DFT results

Q: What does r²SCAN+rVV10 give for vacancy-compensated La-doped Hf0.5Zr0.5O2 in the antipolar Pbca structure, 6.25% La on cation sites, 1.56% V_O on O sites (epitaxial constraint: polar phase (001), biaxial strain 0%, orientation of lowest energy for this phase, 1 SQS, Hf15Zr15La2O63)?
A: The cell volume normalized per cation site is 34.09 Å^3 and the mean of the two in-plane normal stresses (positive in tension) is 1.6 GPa.

Task: estimate the scalar-relativistic Hartree-Fock result for an isolated neutral Ti–Au atom pair (most stable electronic state found, E = 0 for the dissociated atoms) (remark: not checked against measurements).
Answer: interatomic potential at 2.2 Å -0.030 eV

Q: What does r²SCAN+rVV10//rev-vdW-DF2 give for a (102)-oriented nickel monosilicide surface (space group #62) (outer planes as cut: Ni/Ni/Si/Ni at depths of 0.0/0.6/1.2/1.3 Å, axes: 5.2 × 3.4 × 5.6 Å) (remark: not checked against measurements)?
A: The surface formation energy (at mid-range chemical potentials) is 2.51 J m⁻².

Task: estimate the HSE06 on r²SCAN geometries result for an O atom (bonded to 1 In, 1 Ga and 1 Zn; 3.30 Å from the defect) at an O vacancy holding one H (charge +1; as H on metal; the missing O was bonded to 3 In; nearest metals In at 2.0 Å, In at 2.3 Å, In at 2.5 Å, Zn at 3.6 Å and In at 3.7 Å) in amorphous In-Ga-Zn oxide (In:Ga:Zn = 3:1:2) (remark: such values missed their lab check; a learned potential made the glass).
Answer: ¹⁷O quadrupolar coupling constant C_Q 4.85 MHz

Q: What does DFT-PBEsol give for scandium-doped wurtzite AlN (16.7% of cation sites) ((0001) epitaxial film, +1% biaxial strain, alloy modeled by one Al40Sc8N48 SQS) (remark: not checked against measurements)?
A: The a-axis lattice constant is 3.219 angstrom and the unit-cell edge c is 4.947 angstrom.

Q: What does ωB97M-V//ωB97X-D3(BJ) give for gaseous nBu (name: butyl radical) (remark: the ion is at best metastable)?
A: The C(2p) character of the attached electron's orbital at the anion's equilibrium geometry is 81 %, the C(2s) character of the attached electron's orbital at the anion's equilibrium geometry is 8 %, the H(1s) character of the attached electron's orbital at the anion's equilibrium geometry is 7 % and the RMS radius of the excess-electron orbital in the relaxed anion is 1.7 angstrom.

Q: What does DD-r²SCAN give for Y replacing Ca (YCa) in fluorite calcium fluoride (global-minimum configuration found for each charge state) (remark: not checked against measurements)?
A: The charge-state +1 relaxation volume, Fermi level pinned to the valence band edge is 0.0 Å^3, the relaxation volume in charge state +1 with the Fermi level at the conduction band minimum is 11.3 Å^3, the strain derivative of the defect formation energy, dE_f/dε, for biaxial tension in the (001) plane, q = +1, EF at the VBM is 0 meV/% and the dE^f/dε under [110] uniaxial tension, charge state +1, EF = EV is 0 meV/%.

Task: estimate the r²SCAN with HSE06 band edges result for Ga replacing Bi (GaBi) in orthorhombic SBT (space group #36) (remark: a further charge may be stable; a charge may not be stable; a lower state may be missing).
Answer: lower limit of the stable charge states -2 e

Task: estimate the RPBE//rev-vdW-DF2 result for the reaction SiCl4* → SiCl3* + Cl* on Si-terminated C54-TiSi2(111) (remark: not checked against measurements).
Answer: reaction energy at infinite separation of the adsorbed species -0.22 eV

Task: estimate the HSE06 on r²SCAN geometries result for an O atom (bonded to 1 Ga and 3 Zn; 2.83 Å from the defect) at an O vacancy holding one H (charge -1; as H on metal; the missing O was bonded to 1 Ga and 3 Zn; nearest metals Zn at 1.5 Å, Zn at 1.6 Å, Zn at 1.8 Å, Zn at 2.0 Å and Zn at 3.3 Å) in amorphous Ga-Zn-O with Ga:Zn = 1:2 (remark: such values missed their lab check; a learned potential made the glass; metals trap two of the electrons, and in HSE06 such forms are almost never as stable as charge +1).
Answer: ¹⁷O quadrupolar coupling constant C_Q -1.78 MHz

Task: estimate the r²SCAN on r²SCAN+rVV10 geometries result for an O atom (bonded to 2 Si of the surface) of reacted MoO2Cl2 (split into Cl2MoO (on N) and O (on Si)) on Si(100)-(2×1), with one NH2 and one H on each dimer, and every NH2 on the same side of the row (coverage 0.85 per nm²) (remark: other products may be lower).
Answer: O Bader charge (ground state) -1.64 e, final-state Bader charge of O, including the core-hole charge -0.98 e and Bader electrons gained by the adsorbate upon core-hole creation (overestimates the charge transfer) 0.20

Task: estimate the ωB97M-V/SMD//B3LYP-D4 with 12 explicit outer waters plus a DLPNO-CCSD(T) correction found without them result for the anation of [Al(H2O)6]³⁺ by H2PO2⁻ in aqueous medium to yield [Al(H2PO2)(H2O)5]²⁺ and H2O (ligand, in any protonation state: hypophosphite) (remark: the same calculation in ωB97M-V/SMD missed its lab check; the method's mean absolute error on like measurements is 2.3 log units).
Answer: base-10 logarithm of the binding constant K at 25 °C 4.2

Q: What does rev-vdW-DF2//r²SCAN+rVV10 give for the reaction O-H* + SiMe2(C2H4CF3)(NMe2) → O-SiMe2(C2H4CF3)* + HNMe2 (SiMe2(C2H4CF3)(NMe2) = (dimethylamino)dimethyl(3,3,3-trifluoropropyl)silane) on amorphous SiO2 with 4.1×10¹⁴ OH/cm² (in-plane cell area 1.45 nm²) (remark: r2SCAN+rVV10 missed its lab check on barriers; one patch of a glass that a learned potential made; the saddle may be that of another motion; the slab has a lower form)?
A: The activation barrier from the adsorbed state is 0.60 eV and the ΔE‡ relative to the separated reactants is -0.51 eV.

Q: What does DFT-r2SCAN give for an In atom (neighbours O at 2.08, 2.09, 2.13, 2.20, 2.25 and 2.55 Å; nearest metal Ga at 2.98 Å; 4.0 Å from the defect) at an O vacancy (charge +1; the missing O was bonded to 1 In and 3 Ga; nearest metals Ga at 2.1 Å, In at 2.1 Å, Ga at 2.2 Å, Ga at 2.4 Å and Ga at 3.2 Å) in amorphous In-Ga-O with In:Ga = 1:2 (remark: a learned potential made the glass; it may ionize in a larger cell; this form is never the stable one in HSE06)?
A: The l = 0 component of the spin population in the atom's PAW augmentation sphere is 0.003 electrons, the p-projected spin density integrated over the atomic PAW sphere is 0.000 electrons and the d-orbital spin population in the atom's PAW sphere is 0.000 electrons.

Task: estimate the DFT-r2SCAN result for an O atom (bonded to 1 Ga and 2 Zn at 1.89 to 2.02 Å) in a-In–Ga–Zn–O with cation ratio In:Ga:Zn = 2:1:3 (undefected host, quenched structure no. 1) (remark: such values missed their lab check; a learned potential made the glass; the sign means little, as η is near 1).
Answer: ¹⁷O quadrupolar coupling constant C_Q -1.99 MHz and electric-field-gradient (EFG) asymmetry η 0.98

Task: estimate the optB86b-vdW on r²SCAN geometries result for Ge dissolved in molybdenum disilicide (space group #139) (rich limits from the elemental reference phases or the onset of spontaneous vacancy formation, neglecting secondary compound phases) (remark: not checked against measurements; may not be converged with the cell's size; a lower, disordered structure isn't counted; this route is in doubt).
Answer: Q_int (equilibrium, Mo-rich, from the most stable site) 6.57 eV and Q_int (equilibrium, Si-rich, from the most stable site) 5.88 eV

Q: What does PBEsol + defect scattering theory give for Cl substituting for Mo in an off-center position in Mo3Al (space group #223) (remark: not checked against measurements)?
A: The Δρ0/c in the dilute limit is 37.6 μΩ cm per at.%.

Task: estimate the PBE0-D3(BJ)//ωB97X-D3(BJ) result for the gas-phase dissociative ionization e⁻ + SnMe2(OMe) → SnMe2⁺ + OCH3 + 2 e⁻ (remark: not checked against measurements).
Answer: thermodynamic energy threshold E_thr at 0 K 9.73 eV

Task: estimate the LAK on r²SCAN geometries result for an O atom (bonded to 3 In and 1 Zn; 3.01 Å from the defect) at an O vacancy (charge 0; the missing O was bonded to 1 In and 3 Zn; nearest metals Zn at 1.4 Å, Zn at 1.8 Å, Zn at 1.9 Å, In at 2.3 Å and Zn at 3.0 Å) in amorphous In-Zn oxide (In:Zn = 1:1) (remark: such values missed their lab check; a learned potential made the glass).
Answer: ¹⁷O quadrupolar coupling constant C_Q 2.21 MHz

Q: What does DFT-r2SCAN give for an O vacancy near the interface of amorphous SiO2 on amorphous InGaZnO4 (5.5 Å into the amorphous SiO2 from interface 1, total charge 0, reaction: Si-Si + H2 → Si-H + H-Si) (remark: one path at one site in one model; may include a change elsewhere in the stack; not checked against measurements)?
A: The Ea (forward) is 2.24 eV, the reverse reaction barrier is 2.64 eV and the total-energy change from initial to final state is -0.40 eV.

Q: What does LC-ωPBE-D3(BJ)/SMD//B3LYP-D4 give for the aqueous cleavage of the As-O bond of As(OH)2-OAs(OH)2 (a cluster model of the native oxide of a III-V compound of As) by H3PO4 (direct reaction in 1 M etchant without forming an adduct, 3 extra explicit solvent waters) (remark: this method missed its lab check)?
A: The G_rel of the reactant complex (RC) at 25 °C, with the infinitely separated reactants set to zero is 33.2 kJ/mol, the Gibbs energy of the transition state relative to the separated reactants (As-O forms and As-O breaks, 25 °C) is 65.3 kJ/mol and the Gibbs energy ΔG of the post-reactive complex relative to the reactants at infinite separation (25 °C) is 17.2 kJ/mol.

Task: estimate the harmonic transition-state theory on r²SCAN+rVV10//rev-vdW-DF2 result for SiH2I2(ads) → SiHI2(ads) + H(ads) on HfSi(210) (Si termination, b < c < a setting) (remark: the same calculation in rev-vdW-DF2 missed its lab check on barriers; an adsorbate has partly split; it probably has a faster way to split).
Answer: log10 kb (s⁻¹ per site, unit coverages) at 300 °C 8.0

Task: estimate the r²SCAN+rVV10//rev-vdW-DF2 result for MoO(HCl)NCl3/β-Mo2N(001) (mixed Mo/N termination) (remark: the same calculation in rev-vdW-DF2 missed its lab check; some starts fell apart, so it may be short-lived).
Answer: formation energy w.r.t. Mo(s) + HCl(g) + NH3(g) + H2O(g) + H2(g) -5.93 eV

Q: What does r²SCAN+rVV10 on rev-vdW-DF2 geometries give for an ordered monolayer of the carboxylic acid C12H24O3 (R-COOH → RCOO* + ½ H2, R = 11-hydroxyundecyl) on pristine Mo(110) (molecular coverage 4.77 nm⁻², 1 per periodic cell) (remark: not checked against measurements; a carboxylate has bent over, and binds through its carbon too)?
A: The energy change per molecule on reaction of the gas with the uncoated surface (negative if energy is released) is -3.33 eV.

Q: What does RPBE on rescaled r²SCAN geometries give for a free-standing 0.78 nm thick (111) film of RuAl (space group Pm-3m) (9 atomic layers, both faces Al-terminated, with 6.5 H atoms/nm² adsorbed in an ordered layer on the top face, 300 K, current along [10-1]) (remark: not checked against measurements)?
A: The width-normalized ballistic conductance is 5.80 G₀/nm, the Sharvin conductance per unit cross section GSh/A is 0.572 ×10¹⁵ S/m², the (G_bal/A)/(G_bal/A)_bulk is 0.431, the (σ/τ)/(σ/τ)_bulk at equal constant τ is 0.270 and the G_bal/G_bal,clean along the same crystal direction is 1.13.

Q: What does DLPNO-CCSD(T)/CBS//B3LYP-D4 plus ωB97M-V/SMD solvation give for the aqueous reaction HF + H4O7Si4 (SMILES O[Si]12O[SiH]3O[SiH](O[SiH](O3)O1)O2) → H5FO7Si4 (SMILES O[SiH]1O[SiH]2O[SiH](O1)O[Si](O)(F)O2) (undissociated molecules at 1 mol/L in pure water, no explicit solvent) (remark: checked against only a few measurements; the continuum hydrates HF too weakly)?
A: The ΔG_rxn at 25 °C is -81.4 kJ/mol.

Task: estimate the RPBE result for migration of the aluminum vacancy along the Σ3 (112)/[1-10] symmetrical tilt boundary in IrAl with the CsCl structure (remark: not checked against measurements).
Answer: migration barrier Em, [1-10] direction 1.84 eV, migration barrier Em, [11-1] direction 2.40 eV, minimum migration barrier over directions, relative to the bulk value -0.38 eV and migration barrier in the easiest direction minus the bulk's, plus the segregation energy -0.01 eV

Q: What does r²SCAN+rVV10//rev-vdW-DF2 give for the reaction Ni(CO)4* → Ni(CO)3* + CO* on Al/Ni-terminated NiAl(110) precovered with 3.2 CH3 per nm² (slab cell with a surface area of 0.94 nm²) (remark: the same calculation in rev-vdW-DF2 missed its lab check on clean surfaces' barriers)?
A: The saddle-point energy with respect to the gaseous reactant is -2.15 eV.

Q: What does r²SCAN+rVV10 give for a Rh monomer on bare InAs(110) (remark: this method missed its lab check on barriers; the adatom is metastable, as it's lower once it enters or rearranges the surface; it lies within the top layers, so is no ordinary adatom)?
A: The minimum activation energy for surface diffusion by hopping is 0.583 eV and the adatom migration barrier for hopping in the second most favourable direction is 1.545 eV.

Task: estimate the binary-encounter-Bethe (BEB) theory on Hartree-Fock orbitals with an ωB97M-V threshold result for gaseous NO (name: nitric oxide) (remark: not checked against measurements).
Answer: total electron-impact ionization cross section at 10 eV 0.00532 Å², total electron-impact ionization cross section at 12 eV 0.0871 Å², total electron-impact ionization cross section at 15 eV 0.205 Å², total electron-impact ionization cross section at 20 eV 0.487 Å², total electron-impact ionization cross section at 30 eV 1.30 Å² and total electron-impact ionization cross section at 50 eV 2.22 Å²

Q: What does r²SCAN-D4/SMD//B3LYP-D4 give for the aqueous cleavage of the Si-N bond of Si(NHSiH3)(OH)2-NHSiH3 (a cluster model of silicon nitride) by F⁻ (3 further explicit waters, etchant at 1 mol/L, associative path) (remark: this method missed its lab check)?
A: The G_rel of the reactant complex (RC) at 25 °C, with the infinitely separated reactants set to zero is 11.6 kJ/mol, the free energy of the Si–F bond-forming transition state TS1 relative to the isolated reactants at 25 °C is 42.1 kJ/mol, the free energy of intermediate 1 (adduct) at 25 °C with respect to the separated reactants is 25.3 kJ/mol, the ΔG(IM2) relative to isolated reactants (adduct, T = 25 °C) is 46.9 kJ/mol, the Gibbs energy ΔG at 25 °C of transition state 3 (silicon–nitrogen bond cleavage accompanied by hydrogen transfer) referenced to infinitely separated reactants is 50.5 kJ/mol and the Gibbs energy ΔG of the post-reactive complex relative to the reactants at infinite separation (25 °C) is -6.1 kJ/mol.

Task: estimate the ωB97M-V/C-PCM//B3LYP-D4 result for the Si–C cleavage reaction Si(OSiH3)3–CH3 + OH⁻ + N(CH3)4⁺ in water (cluster model of low-κ OSG) (1 M pre-complexed etchant, +3 explicit H2O, associative route) (remark: this method missed its lab check; the change with temperature is unreliable).
Answer: log10 of the Eyring rate constant per bond (s⁻¹) at 80 °C and 1 M preassociated etchant -6.2